We ran r²SCAN with spin–orbit coupling on BaCa2BiAs (space group P4mm) and found that its spin splitting of the valence band is 0.00 meV, its conduction-band spin splitting is 6 meV and its spin-splitting parameter α of the conduction band is 0.26 eV Å.